{"formula": "SrAlB3O7", "sg": "Cmme", "case": "electrons", "xc": "r2SCAN+SOC", "thermopower at 300 K for a doping level of 1e+18 cm⁻³ [μV/K]": -464, "thermopower at 300 K for a doping level of 1e+19 cm⁻³ [μV/K]": -270, "thermopower at 300 K for a doping level of 1e+20 cm⁻³ [μV/K]": -106, "thermopower at 300 K for a doping level of 1e+21 cm⁻³ [μV/K]": -35}
{"formula": "InZn3AgS5", "sg": "P1, triclinic", "case": "holes", "xc": "HSE06+SOC", "thermopower at 300 K for a doping level of 1e+18 cm⁻³ [μV/K]": 532, "thermopower at 300 K for a doping level of 1e+19 cm⁻³ [μV/K]": 337, "thermopower at 300 K for a doping level of 1e+20 cm⁻³ [μV/K]": 168, "thermopower at 300 K for a doping level of 1e+21 cm⁻³ [μV/K]": 66}
{"formula": "SnHgAg2SeS3", "sg": "Cm, monoclinic", "case": "holes", "xc": "r2SCAN+SOC", "remark": "The undoped crystal's own electrons and holes change the coefficient by 10 μV/K or more up to 10¹⁸ per cm³ at 300 K, up to 10¹⁹ at 600 K and up to 10²⁰ at 900 K, and the second set's often at heavier doping and lower temperature too. Those values, of which some even have their sign reversed, hang on the gap, and on giving electrons and holes the same relaxation time. r2SCAN usually makes a gap too narrow. HSE06 gives these bands a gap of 0.83 eV", "thermopower at 300 K for a doping level of 1e+18 cm⁻³ [μV/K]": 480, "thermopower at 300 K for a doping level of 1e+19 cm⁻³ [μV/K]": 318, "thermopower at 300 K for a doping level of 1e+20 cm⁻³ [μV/K]": 162, "thermopower at 300 K for a doping level of 1e+21 cm⁻³ [μV/K]": 79}
{"formula": "Li2SeO4·H2O", "sg": "P21, monoclinic", "case": "electrons", "xc": "HSE06+SOC", "thermopower at 300 K for a doping level of 1e+18 cm⁻³ [μV/K]": -440, "thermopower at 300 K for a doping level of 1e+19 cm⁻³ [μV/K]": -247, "thermopower at 300 K for a doping level of 1e+20 cm⁻³ [μV/K]": -88, "thermopower at 300 K for a doping level of 1e+21 cm⁻³ [μV/K]": -19}
{"formula": "In2Te2S", "sg": "I41md", "case": "electrons", "xc": "r2SCAN+SOC", "thermopower at 300 K for a doping level of 1e+18 cm⁻³ [μV/K]": -431, "thermopower at 300 K for a doping level of 1e+19 cm⁻³ [μV/K]": -266, "thermopower at 300 K for a doping level of 1e+20 cm⁻³ [μV/K]": -160, "thermopower at 300 K for a doping level of 1e+21 cm⁻³ [μV/K]": -55}
{"formula": "MgK2B4N4H20", "sg": "I41/a, tetragonal", "case": "electrons", "xc": "r2SCAN+SOC", "thermopower at 300 K for a doping level of 1e+18 cm⁻³ [μV/K]": -500, "thermopower at 300 K for a doping level of 1e+19 cm⁻³ [μV/K]": -304, "thermopower at 300 K for a doping level of 1e+20 cm⁻³ [μV/K]": -129, "thermopower at 300 K for a doping level of 1e+21 cm⁻³ [μV/K]": -27}
{"formula": "potassium magnesium hydride", "sg": "Pm-3m, cubic", "case": "holes", "xc": "r2SCAN+SOC", "thermopower at 300 K for a doping level of 1e+18 cm⁻³ [μV/K]": 567, "thermopower at 300 K for a doping level of 1e+19 cm⁻³ [μV/K]": 370, "thermopower at 300 K for a doping level of 1e+20 cm⁻³ [μV/K]": 184, "thermopower at 300 K for a doping level of 1e+21 cm⁻³ [μV/K]": 57}
{"formula": "zirconium molybdate", "sg": "P-3m1, trigonal", "case": "electrons", "xc": "r2SCAN+SOC", "thermopower at 300 K for a doping level of 1e+18 cm⁻³ [μV/K]": -568, "thermopower at 300 K for a doping level of 1e+19 cm⁻³ [μV/K]": -372, "thermopower at 300 K for a doping level of 1e+20 cm⁻³ [μV/K]": -197, "thermopower at 300 K for a doping level of 1e+21 cm⁻³ [μV/K]": -71}
{"formula": "double perovskite NbScBa2O6", "case": "electrons", "xc": "r2SCAN+SOC", "thermopower at 300 K for a doping level of 1e+18 cm⁻³ [μV/K]": -629, "thermopower at 300 K for a doping level of 1e+19 cm⁻³ [μV/K]": -432, "thermopower at 300 K for a doping level of 1e+20 cm⁻³ [μV/K]": -244, "thermopower at 300 K for a doping level of 1e+21 cm⁻³ [μV/K]": -89}
{"formula": "AlGaIn2Te4", "sg": "C2, monoclinic", "case": "electrons", "xc": "r2SCAN+SOC", "remark": "The undoped crystal's own electrons and holes change the coefficient by 10 μV/K or more up to 10¹⁹ per cm³ at 600 K and up to 10¹⁹ at 900 K, and the second set's often at heavier doping and lower temperature too. Those values hang on the gap, and on giving electrons and holes the same relaxation time. r2SCAN usually makes a gap too narrow. HSE06 gives these bands a gap of 0.70 eV", "thermopower at 300 K for a doping level of 1e+18 cm⁻³ [μV/K]": -554, "thermopower at 300 K for a doping level of 1e+19 cm⁻³ [μV/K]": -361, "thermopower at 300 K for a doping level of 1e+20 cm⁻³ [μV/K]": -195, "thermopower at 300 K for a doping level of 1e+21 cm⁻³ [μV/K]": -55}
{"formula": "SrGe4O9", "sg": "P321, trigonal", "case": "holes", "xc": "r2SCAN+SOC", "remark": "The holes are so heavy that they may hop rather than move in bands, which the calculation assumes", "thermopower at 300 K for a doping level of 1e+18 cm⁻³ [μV/K]": 801, "thermopower at 300 K for a doping level of 1e+19 cm⁻³ [μV/K]": 603, "thermopower at 300 K for a doping level of 1e+20 cm⁻³ [μV/K]": 404, "thermopower at 300 K for a doping level of 1e+21 cm⁻³ [μV/K]": 200}
{"formula": "AuScGe", "sg": "P63mc, hexagonal", "case": "holes", "xc": "HSE06+SOC", "thermopower at 300 K for a doping level of 1e+18 cm⁻³ [μV/K]": -11, "thermopower at 300 K for a doping level of 1e+19 cm⁻³ [μV/K]": -10, "thermopower at 300 K for a doping level of 1e+20 cm⁻³ [μV/K]": 0}
{"formula": "ZnAgAsO4", "sg": "I-4, tetragonal", "case": "holes", "xc": "r2SCAN+SOC", "thermopower at 300 K for a doping level of 1e+18 cm⁻³ [μV/K]": 741, "thermopower at 300 K for a doping level of 1e+19 cm⁻³ [μV/K]": 543, "thermopower at 300 K for a doping level of 1e+20 cm⁻³ [μV/K]": 346, "thermopower at 300 K for a doping level of 1e+21 cm⁻³ [μV/K]": 158}
{"formula": "tin diselenide", "sg": "R-3m, rhombohedral", "case": "holes", "xc": "r2SCAN+SOC", "remark": "The undoped crystal's own electrons and holes change the coefficient by 10 μV/K or more up to 10¹⁹ per cm³ at 600 K and up to 10²⁰ at 900 K, and the second set's often at heavier doping and lower temperature too. Those values, of which some even have their sign reversed, hang on the gap, and on giving electrons and holes the same relaxation time. r2SCAN usually makes a gap too narrow. HSE06 gives these bands a gap of 0.95 eV", "thermopower at 300 K for a doping level of 1e+18 cm⁻³ [μV/K]": 717, "thermopower at 300 K for a doping level of 1e+19 cm⁻³ [μV/K]": 519, "thermopower at 300 K for a doping level of 1e+20 cm⁻³ [μV/K]": 324, "thermopower at 300 K for a doping level of 1e+21 cm⁻³ [μV/K]": 144}
{"formula": "Cu3NbTe3S", "sg": "R3m", "case": "holes", "xc": "r2SCAN+SOC", "remark": "The undoped crystal's own electrons and holes change the coefficient by 10 μV/K or more up to 10¹⁸ per cm³ at 900 K, and the second set's often at heavier doping and lower temperature too. Those values hang on the gap, and on giving electrons and holes the same relaxation time. r2SCAN usually makes a gap too narrow. HSE06 gives these bands a gap of 1.39 eV", "thermopower at 300 K for a doping level of 1e+18 cm⁻³ [μV/K]": 385, "thermopower at 300 K for a doping level of 1e+19 cm⁻³ [μV/K]": 196, "thermopower at 300 K for a doping level of 1e+20 cm⁻³ [μV/K]": 63, "thermopower at 300 K for a doping level of 1e+21 cm⁻³ [μV/K]": 48}
{"formula": "lithium trihydrogen selenite", "sg": "Pc, monoclinic", "case": "holes", "xc": "HSE06+SOC", "thermopower at 300 K for a doping level of 1e+18 cm⁻³ [μV/K]": 646, "thermopower at 300 K for a doping level of 1e+19 cm⁻³ [μV/K]": 449, "thermopower at 300 K for a doping level of 1e+20 cm⁻³ [μV/K]": 259, "thermopower at 300 K for a doping level of 1e+21 cm⁻³ [μV/K]": 107}
{"formula": "baddeleyite-type scandium oxyfluoride", "case": "electrons", "xc": "r2SCAN+SOC", "thermopower at 300 K for a doping level of 1e+18 cm⁻³ [μV/K]": -685, "thermopower at 300 K for a doping level of 1e+19 cm⁻³ [μV/K]": -487, "thermopower at 300 K for a doping level of 1e+20 cm⁻³ [μV/K]": -298, "thermopower at 300 K for a doping level of 1e+21 cm⁻³ [μV/K]": -154}
{"formula": "copper aluminum disulfide", "sg": "P-4m2, tetragonal", "case": "holes", "xc": "r2SCAN+SOC", "thermopower at 300 K for a doping level of 1e+18 cm⁻³ [μV/K]": 579, "thermopower at 300 K for a doping level of 1e+19 cm⁻³ [μV/K]": 383, "thermopower at 300 K for a doping level of 1e+20 cm⁻³ [μV/K]": 203, "thermopower at 300 K for a doping level of 1e+21 cm⁻³ [μV/K]": 81}
{"formula": "β-gallium oxide", "sg": "C2/m, monoclinic", "case": "holes", "xc": "r2SCAN+SOC", "thermopower at 300 K for a doping level of 1e+18 cm⁻³ [μV/K]": 766, "thermopower at 300 K for a doping level of 1e+19 cm⁻³ [μV/K]": 568, "thermopower at 300 K for a doping level of 1e+20 cm⁻³ [μV/K]": 370, "thermopower at 300 K for a doping level of 1e+21 cm⁻³ [μV/K]": 180}
{"formula": "Bi2ZnO4", "sg": "C2/m", "case": "electrons", "xc": "r2SCAN+SOC", "thermopower at 300 K for a doping level of 1e+18 cm⁻³ [μV/K]": -493, "thermopower at 300 K for a doping level of 1e+19 cm⁻³ [μV/K]": -298, "thermopower at 300 K for a doping level of 1e+20 cm⁻³ [μV/K]": -125, "thermopower at 300 K for a doping level of 1e+21 cm⁻³ [μV/K]": -29}
{"formula": "Na2SnC4O8", "sg": "C2/c, monoclinic", "case": "holes", "xc": "HSE06+SOC", "thermopower at 300 K for a doping level of 1e+18 cm⁻³ [μV/K]": 746, "thermopower at 300 K for a doping level of 1e+19 cm⁻³ [μV/K]": 547, "thermopower at 300 K for a doping level of 1e+20 cm⁻³ [μV/K]": 349, "thermopower at 300 K for a doping level of 1e+21 cm⁻³ [μV/K]": 148}
{"formula": "TiSc2Ag2S6", "sg": "P-31m, trigonal", "case": "electrons", "xc": "r2SCAN+SOC", "remark": "The undoped crystal's own electrons and holes change the coefficient by 10 μV/K or more up to 10¹⁸ per cm³ at 600 K and up to 10¹⁹ at 900 K, and the second set's often at heavier doping and lower temperature too. Those values, of which some even have their sign reversed, hang on the gap, and on giving electrons and holes the same relaxation time. r2SCAN usually makes a gap too narrow. HSE06 gives these bands a gap of 1.23 eV", "thermopower at 300 K for a doping level of 1e+18 cm⁻³ [μV/K]": -566, "thermopower at 300 K for a doping level of 1e+19 cm⁻³ [μV/K]": -369, "thermopower at 300 K for a doping level of 1e+20 cm⁻³ [μV/K]": -185, "thermopower at 300 K for a doping level of 1e+21 cm⁻³ [μV/K]": -58}
{"formula": "InCdAgSe3", "sg": "Cm, monoclinic", "case": "electrons", "xc": "r2SCAN+SOC", "remark": "The undoped crystal's own electrons and holes change the coefficient by 10 μV/K or more up to 10¹⁸ per cm³ at 600 K and up to 10¹⁹ at 900 K, and the second set's often at heavier doping and lower temperature too. Those values hang on the gap, and on giving electrons and holes the same relaxation time. r2SCAN usually makes a gap too narrow. HSE06 gives these bands a gap of 0.71 eV", "thermopower at 300 K for a doping level of 1e+18 cm⁻³ [μV/K]": -160, "thermopower at 300 K for a doping level of 1e+19 cm⁻³ [μV/K]": -56}
{"formula": "SnInScF6", "sg": "P3m1, trigonal", "case": "electrons", "xc": "HSE06+SOC", "thermopower at 300 K for a doping level of 1e+18 cm⁻³ [μV/K]": -472, "thermopower at 300 K for a doping level of 1e+19 cm⁻³ [μV/K]": -278, "thermopower at 300 K for a doping level of 1e+20 cm⁻³ [μV/K]": -115, "thermopower at 300 K for a doping level of 1e+21 cm⁻³ [μV/K]": -63}